First-principles data

Calculations on Mg2BeCd3S6 (P3m1) with LDA yield a me* of 0.20 mₑ.
Calculations on Pb2SeBr2 (R-3m) with r²SCAN+rVV10 yield a me* of 0.29 mₑ.